Calculated properties

Crystal  Symmetry  System  Theory  Result
Pd5Ni7Ti2Sc2  I-42m  biaxially strained by +3% in the (001) plane  r²SCAN  electronic density of states near the Fermi level (within about 0.4 eV) 0.727 states/eV per atom; elastic strain energy 15.06 meV atom⁻¹; direction-averaged in-plane stress σ_ip (positive for tension) 5.887 GPa
NbZr2Hf2S10  P3m1  P = 1 GPa  r2SCAN+D3(BJ)  electronic density of states near the Fermi level (within about 0.4 eV) 0.193 states/eV per atom
In6AgCuNi4  P2/m  +2.4% strain applied along the [100] axis  r²SCAN  electronic density of states near the Fermi level (within about 0.4 eV) 0.433 states/eV per atom; elastic strain energy 4.030 meV atom⁻¹; σ (uniaxial, tension positive) 2.689 GPa
PbFe3Te2  P6_3/mmc  -  rVV10+SOC  electronic density of states near the Fermi level (within about 0.4 eV) 0.828 states/eV per atom; largest on-site spin moment 2.643 μ_B; largest absolute orbital contribution to an atom's magnetic moment 0.109 μ_B
NpSi2  C2/c  +3% biaxial strain in the (001) plane  HSE06  electronic density of states near the Fermi level (within about 0.4 eV) 0.479 states/eV per atom
Sn2NbTaSe6Te2  P3m1  -  HSE06  electronic density of states near the Fermi level (within about 0.4 eV) 0.308 states/eV per atom
CuCoO4  I4_1md  P = 12 GPa  r²SCAN  electronic density of states near the Fermi level (within about 0.4 eV) 0.489 states/eV per atom; spin polarization around the Fermi energy -39.68 %; largest on-site spin moment 0.877 μ_B
Sn3Hf3S2Se10  Cm  -  EV93  electronic density of states near the Fermi level (within about 0.4 eV) 0.202 states/eV per atom
AuCr2Se4  Fd-3m  -  LDA  electronic density of states near the Fermi level (within about 0.4 eV) 0.408 states/eV per atom; spin polarization around the Fermi energy 61.06 %; largest on-site spin moment 2.658 μ_B
PdCuRu10  P-6m2  -  r²SCAN  electronic density of states near the Fermi level (within about 0.4 eV) 0.851 states/eV per atom
Sc5LaSiSe3S2  Cm  -  TM  electronic density of states near the Fermi level (within about 0.4 eV) 0.467 states/eV per atom
Fe9PdCo2  P4/mmm  -  SCAN+rVV10  electronic density of states near the Fermi level (within about 0.4 eV) 0.508 states/eV per atom; spin polarization around the Fermi energy -45.64 %; largest on-site spin moment 2.897 μ_B